DFT results

Within PBEsol, neutral Ni on the As site (Ni(As)) in niccolite (NiAs) (32-atom cell) is found to have a DOS within ~0.4 eV of EF of 0.632 states/eV per atom. Within PBEsol, MgCd₂Zn₂CoO₆ in Cm is found to have a DOS within ~0.4 eV of EF of 0.197 states/eV per atom, an electron spin polarization in an energy window around EF of -80.57 % and a largest local spin magnetic moment μ_spin of 2.580 μ_B. Na incorporated on the Ba sublattice (Na(Ba)) in Ba₂ZrTaO₆ in Cmmm (1 in 6) was studied in r2SCAN, where its DOS within ~0.4 eV of EF equals 0.159 states/eV per atom. Within WC, ZrTi2O in Cmmm is found to have a DOS within ~0.4 eV of EF of 0.764 states/eV per atom. A neutral Si vacancy defect (Vac(Si)) (6-fold site) in PdNi₃Ge₂Si₂ in Pm (32-atom cell) was studied in PBEsol, where its DOS within ~0.4 eV of EF equals 0.317 states/eV per atom. Within PBEsol, the neutral Ag self-interstitial (Agᵢ) in Ag₃In in Cmmm (under +0.5% of biaxial strain in the (110) plane, 32-atom cell) is found to have a DOS within ~0.4 eV of EF of 0.284 states/eV per atom. Within LDA, VMoB₄ in Pmmm is found to have a DOS within ~0.4 eV of EF of 0.451 states/eV per atom. Neutral Sn on the Li site (Sn(Li)) (site 1 of 6) in Li₇Sn₂ in Cmmm (36-atom cell) was studied in LAK, where its DOS within ~0.4 eV of EF equals 0.218 states/eV per atom. NbMoSe₃Te in P3m1 was studied in LAK, where its DOS within ~0.4 eV of EF equals 0.396 states/eV per atom. TaHfSe₄ in P6̄m2 was studied in r2SCAN+rVV10, where its DOS within ~0.4 eV of EF equals 0.397 states/eV per atom. Within r2SCAN, Sc incorporated on the Ti sublattice (Sc(Ti)) in TiSi in Cmmm (1 in 16) is found to have a DOS within ~0.4 eV of EF of 0.553 states/eV per atom. Neutral Se on the Pt site (Se(Pt)) in 1T-PtSe₂ in P3̄m1 (27-atom cell) was studied in PBE+D3(BJ) (remark: doubtful), where its DOS within ~0.4 eV of EF equals 0.329 states/eV per atom. Within rev-vdW-DF2, ZrInC₂ in P2/m is found to have a DOS within ~0.4 eV of EF of 0.463 states/eV per atom. Within LDA, Ag incorporated on the Zn sublattice (Ag(Zn)) in TiZnGa₂ in P4/mmm (1 in 8) is found to have a DOS within ~0.4 eV of EF of 0.344 states/eV per atom. Within LDA, Ni₆InAs in P4/mmm is found to have a DOS within ~0.4 eV of EF of 0.696 states/eV per atom. Within optB88-vdW, TaMoS2Se2 in P3m1 (under -1.5% of biaxial strain in the (0001) plane) is found to have a DOS within ~0.4 eV of EF of 0.358 states/eV per atom. Within r2SCAN+SOC, Si substituting for B in WB4 in Immm (under +1.5% of biaxial strain in the (001) plane, 1 in 32) is found to have a DOS within ~0.4 eV of EF of 0.109 states/eV per atom. Within optB86b-vdW, In incorporated on the Rh sublattice (In(Rh)) in rutile RhO₂ (1 in 8) is found to have a DOS within ~0.4 eV of EF of 0.581 states/eV per atom. half-Heusler TaCoSb was studied in PBE (remark: doubtful), where its DOS within ~0.4 eV of EF equals 1.026 states/eV per atom. Within PBE, Nb in Im-3m (remark: doubtful) is found to have a DOS within ~0.4 eV of EF of 1.402 states/eV per atom. Within PBE, MnPdAs in P31m is found to have a DOS within ~0.4 eV of EF of 0.518 states/eV per atom, an electron spin polarization in an energy window around EF of -4.41 % and a largest local spin magnetic moment μ_spin of 3.765 μ_B. Within r2SCAN+rVV10, a neutral H vacancy defect (Vac(H)) in fluorite-type LuH₂ (24-atom cell) is found to have a DOS within ~0.4 eV of EF of 0.216 states/eV per atom. The neutral O self-interstitial (Oᵢ) in Ba₂HfNbO₆ in P4/mmm (30-atom cell) was studied in PBEsol, where its DOS within ~0.4 eV of EF equals 0.064 states/eV per atom. Within PBE, Cu incorporated on the Pt sublattice (Cu(Pt)) (6-fold site) in LaPt₅ in P6/mmm (3.33% Cu) is found to have a DOS within ~0.4 eV of EF of 0.666 states/eV per atom.